DFT results

With GGA-PBEsol, we obtain for C14 Laves phase Fe2Nb a spin moment of Nb of 0.10 μB and a spin moment of Fe of 0.89 μB. Calculations on A15 triniobium aluminide with r2SCAN+D4 yield a spin moment of Nb of 0.00 μB.